Within DFT (r2SCAN), CsCu(SO₄)₂ (P1̄) is found to have a formation energy of -1.41 eV/atom.